DFT results

Crystal, Symmetry, Case, Functional, Remark, Result
Na2Pb7, P-3m1, -, PET-OMAD-S (machine-learned potential), doubtful: it relaxed to a cell whose proportions differ from the given one's by over 8%, volume 33 Å³ per atom
WN, P63mc, "(10-10) surface, 7.6 Å film", PBE, -, density of states within about 0.4 eV of the Fermi level 0.594 states/eV per atom
(112̄0)-oriented AlN₄Y₃ surface, "R3̄m, #166", 6.7 Å thick film, r²SCAN, -, calculated smallest direct gap 1.340 eV
(110)-oriented Au₂CuSn surface, "P4mm, #99", 5.0 Å thick film, PET-OMAD-S (machine-learned potential), -, surface energy 0.6 J/m²